| Compound | Space group | Case | Functional | Remark | Result |
|---|---|---|---|---|---|
| hexagonal RuAl₆Si₂ | P-62m | (10-10) surface, 11.7 Å film | MS1 | - | workfunction 3.68 eV |
| triclinic NbSeO₅ | P1 | bismuth replacing niobium (6-fold site), 1 in 4 | OFR2 | - | computed maximum gap around the Fermi energy 1.438 eV; computed electronic gap between occupied and empty levels 1.438 eV |
| cubic Hf₆PtSn | Pm-3 | silver replacing platinum, 1 in 4 | SevenNet-l3i5 (machine-learned potential) | - | energy of substitution 2.24 eV |
| Au7Ag2 | P-31m | neutral Au vacancy (next to 2 Ag and 10 Au), 27-atom cell, Au-rich | r²SCAN | - | E_f 0.58 eV |
| monoclinic KLaSiS₄ | P2₁ | strontium replacing potassium, 1 in 4 | HSE06 | - | computed maximum gap around the Fermi energy 3.216 eV; computed electronic gap between occupied and empty levels 0.000 eV |
| tetragonal CaSc₂Pd₂ | P4/mbm | (100) surface, 3.9 Å film | HISS | - | mean density of states in a window of roughly ±0.2 eV centred on EF 0.605 states/eV per atom |
| monoclinic TaNbO₅ | C2 | hydrogen replacing oxygen (site 1 of 6), 1 in 20 | SevenNet-0+D3(BJ) (machine-learned potential) | - | energy of substitution 4.13 eV |
| monoclinic InBiS₂ | P2₁/m | (010) surface, 11.1 Å film | SG4 | - | E_vac − E_CBM 4.61 eV |
| trigonal Rb₂KRhCl₆ | P-3m1 | sulfur replacing chlorine, 1 in 18 | DD-PBE0 | - | computed maximum gap around the Fermi energy 4.046 eV; computed electronic gap between occupied and empty levels 4.046 eV; total spin moment ms of the cell 1 μ_B; largest atomic spin magnetic moment 0.565 μ_B |
| monoclinic Mg₄Pt₂Ag₅Pd | Cm | - | SCAN+rVV10 | - | mean density of states in a window of roughly ±0.4 eV centred on EF 0.306 states/eV per atom |
| hexagonal CoCN₂ | P6₃/mmc | neutral hydrogen at an interstitial site, 32-atom cell, from the pure elements | SevenNet-l3i5 (machine-learned potential) | doubtful: the cells may differ in a second way, such as a distortion that only some of them made, so their differences needn't come from the stated change | E_f 0.48 eV |
| tetragonal Mg₂Sc₃Ag | P4/mmm | lithium replacing silver, 11.1% Li | rVV10 | - | mean density of states in a window of roughly ±0.4 eV centred on EF 1.142 states/eV per atom |